Ba4AlNbO8 (space group Cmmm) was studied in DFT-HSE06, where its HSE06 maximum zone-center phonon frequency without the non-analytical term correction equals 756 cm^-1, its HSE06 integrated intensity of the strongest infrared band equals 2286 km/mol per formula unit, its total IR intensity per unit volume (HSE06) equals 65.68 km/mol per Å³ and its relative contribution of the most intense peak to the total infrared intensity at the HSE06 level equals 16 %. TaSe5 (space group Cmcm) was studied in r2SCAN+D4, where its enthalpy of formation equals -0.4 eV/atom. Within G0W0 with spin-orbit coupling, GeNb2O6 (space group C2/c) is found to have a calculated energy band gap of 3.4 eV. Within DFT-HSE06, Tm2MgTiO6 (space group P21/c) (remark: 4f levels left out) is found to have a calculated direct band gap of 5.16 eV and a calculated band gap with SOC of 4.99 eV. double perovskite LiLa2MoO6 was studied in r2SCAN+U, where its net magnetic moment μ equals 0.1 μB per atom. Within the bands' velocities (r2SCAN, with PBEsol's spin-orbit correction), A15 V3Sb is found to have a Drude plasma frequency from r2SCAN, SOC-corrected where applicable of 1.79 eV. α-ZnP2O6 was studied in DFT-r2SCAN, where its aa component of the lattice thermal conductivity tensor at 300 K (BTE with r2SCAN force constants) equals 2.77 W/m·K, its lattice thermal conductivity along the b axis at 300 K (BTE, r2SCAN) equals 2.56 W/m·K, its lattice contribution to the c-axis thermal conductivity at 300 K from Boltzmann transport theory at the r2SCAN level equals 7.76 W/m·K, its phonon mean-free-path at a normalised accumulated thermal conductivity of 0.5 at 300 K (Peierls–Boltzmann equation, r²SCAN) equals 8.4 nm, its isotope-pure κ_ph at T = 300 K, averaged over directions (BTE, r2SCAN) equals 4.27 W/m·K and its four-phonon contribution to the total scattering rate of heat-carrying phonons at 300 K (BTE, r2SCAN) equals 14.1 %. Within Boltzmann transport in two models of scattering (r2SCAN's bands fitted to HSE06's, with spin-orbit coupling), ordered PbTe0.5S0.5 (space group R-3m) (temperature: 600, bands: hse06, doping: 20) is found to have a two-signed S(600 K) of 0.0 μV/K. Hf2TiN2 (space group R-3m) was studied in DFT-r2SCAN, where its enthalpy of formation equals -1.6 eV/atom. Within DFT-r2SCAN, the (20-21) surface of LuCu4In (space group P63mc) is found to have a surface energy of 1.6 J/m². Within DFT-r2SCAN, CaHf4N5 (space group I4/m) is found to have a ρ of 11.47 g/cc, a formation energy with respect to competing phases of 44 meV/atom, an E_coh per atom of 6.99 eV/atom and an electronic density of states at the Fermi level N(E_F) of 0.23 per eV per atom. Within r2SCAN+rVV10, Li2Ti3O7 (space group P21/m) is found to have a volume of 11 Å³/atom.